transition-state theory with Eckart tunneling on r2SCAN-D4//ωB97X-D3(BJ) predicts that the gas-phase metathesis reaction between Hf(N(CH3)2)4 and BCl3 yielding Hf(N(CH3)2)3Cl plus BCl2N(CH3)2 (remark: not checked against measurements; in ωB97M-V at 300 °C it's limited by collisions, so only an upper bound; overstated, as the saddle lies below the reactants) has a log10 of the high-pressure-limit rate constant (cm³ molecule⁻¹ s⁻¹) at 100 °C of -9.6, a log10 of the high-pressure-limit rate constant (cm³ molecule⁻¹ s⁻¹) at 200 °C of -9.6, a log10 of the high-pressure-limit rate constant (cm³ molecule⁻¹ s⁻¹) at 300 °C of -9.5 and a log10 of the high-pressure-limit rate constant (cm³ molecule⁻¹ s⁻¹) at 400 °C of -9.5.

transition-state theory with Eckart tunneling on PW6B95-D3(BJ)//ωB97X-D3(BJ) predicts that the gas-phase silylation Co(tmeda)Cl2 + SiH2Cl2 → Co(SiHCl2)(tmeda)Cl + HCl (tmeda: tetramethylethylenediamine) (remark: not checked against measurements) has a log10 of the high-pressure-limit rate constant (cm³ molecule⁻¹ s⁻¹) at 100 °C of -34.2, a log10 of the high-pressure-limit rate constant (cm³ molecule⁻¹ s⁻¹) at 200 °C of -30.3, a log10 of the high-pressure-limit rate constant (cm³ molecule⁻¹ s⁻¹) at 300 °C of -27.7 and a log10 of the high-pressure-limit rate constant (cm³ molecule⁻¹ s⁻¹) at 400 °C of -25.9.

transition-state theory with Eckart tunneling on ωB97M-V//ωB97X-D3(BJ) predicts that the gas-phase oxidative addition of Si2H6 to RuH2(PF3)3 to form RuH2(SiH3)2(PF3)3 (remark: this method missed its lab check on rates; overstated, as the saddle lies below the reactants; may be far slower at low pressure) has a log10 of the high-pressure-limit rate constant (cm³ molecule⁻¹ s⁻¹) at 100 °C of -12.8, a log10 of the high-pressure-limit rate constant (cm³ molecule⁻¹ s⁻¹) at 200 °C of -13.3, a log10 of the high-pressure-limit rate constant (cm³ molecule⁻¹ s⁻¹) at 300 °C of -13.7 and a log10 of the high-pressure-limit rate constant (cm³ molecule⁻¹ s⁻¹) at 400 °C of -13.9.

transition-state theory with Eckart tunneling on PBE0-D3(BJ)//ωB97X-D3(BJ) (ωB97X-V for some structures) gives the protonolysis reaction ReCl5 + (CH3)3CNH2 → Re((CH3)3CNH)Cl4 + HCl in the gas phase (remark: the same calculation in ωB97M-V missed its lab check on rates; strong spin-orbit coupling is left out) a log10 of the high-pressure-limit rate constant (cm³ molecule⁻¹ s⁻¹) at 100 °C of -15.1, a log10 of the high-pressure-limit rate constant (cm³ molecule⁻¹ s⁻¹) at 200 °C of -15.1, a log10 of the high-pressure-limit rate constant (cm³ molecule⁻¹ s⁻¹) at 300 °C of -15.0 and a log10 of the high-pressure-limit rate constant (cm³ molecule⁻¹ s⁻¹) at 400 °C of -15.0.

transition-state theory with Eckart tunneling on CCSD(T)//ωB97X-D3(BJ) (ωB97X-V for some structures) gives the gas-phase conversion of WOF4 to WO(SiCl3)F3 via silylation by SiHCl3 with release of HF (remark: not checked against measurements; its basis overbinds saddles with such heavy atoms, so the barrier is probably too low) a log10 of the high-pressure-limit rate constant (cm³ molecule⁻¹ s⁻¹) at 100 °C of -43.6, a log10 of the high-pressure-limit rate constant (cm³ molecule⁻¹ s⁻¹) at 200 °C of -37.5, a log10 of the high-pressure-limit rate constant (cm³ molecule⁻¹ s⁻¹) at 300 °C of -33.5 and a log10 of the high-pressure-limit rate constant (cm³ molecule⁻¹ s⁻¹) at 400 °C of -30.7.

transition-state theory with Eckart tunneling on ωB97M-V//ωB97X-D3(BJ) gives the gas-phase abstraction Rh(C5H4Et)(CO)2 + CH3 -> Rh(cyclo[C(CH2CH2)CHCHCHCH])(CO)2 + CH4 (remark: not checked against measurements) a log10 of the high-pressure-limit rate constant (cm³ molecule⁻¹ s⁻¹) at 100 °C of -20.3, a log10 of the high-pressure-limit rate constant (cm³ molecule⁻¹ s⁻¹) at 200 °C of -19.1, a log10 of the high-pressure-limit rate constant (cm³ molecule⁻¹ s⁻¹) at 300 °C of -18.2 and a log10 of the high-pressure-limit rate constant (cm³ molecule⁻¹ s⁻¹) at 400 °C of -17.5.

transition-state theory with Eckart tunneling on CCSD(T)//ωB97X-D3(BJ) gives the gas-phase conversion of WO2Cl2 to WO2(SiHCl2)Cl via silylation by SiH2Cl2 with release of HCl (remark: not checked against measurements; its basis overbinds saddles with such heavy atoms, so the barrier is probably too low) a log10 of the high-pressure-limit rate constant (cm³ molecule⁻¹ s⁻¹) at 100 °C of -39.1, a log10 of the high-pressure-limit rate constant (cm³ molecule⁻¹ s⁻¹) at 200 °C of -33.9, a log10 of the high-pressure-limit rate constant (cm³ molecule⁻¹ s⁻¹) at 300 °C of -30.5 and a log10 of the high-pressure-limit rate constant (cm³ molecule⁻¹ s⁻¹) at 400 °C of -28.1.

transition-state theory with Eckart tunneling on PBE0-D3(BJ)//ωB97X-D3(BJ) predicts that the gas-phase oxidative addition of PH3 to RhH(CO)3 to form RhH2(PH2)(CO)3 (remark: the same calculation in ωB97M-V missed its lab check on rates; may be far slower at low pressure) has a log10 of the high-pressure-limit rate constant (cm³ molecule⁻¹ s⁻¹) at 100 °C of -13.9, a log10 of the high-pressure-limit rate constant (cm³ molecule⁻¹ s⁻¹) at 200 °C of -13.8, a log10 of the high-pressure-limit rate constant (cm³ molecule⁻¹ s⁻¹) at 300 °C of -13.7 and a log10 of the high-pressure-limit rate constant (cm³ molecule⁻¹ s⁻¹) at 400 °C of -13.7.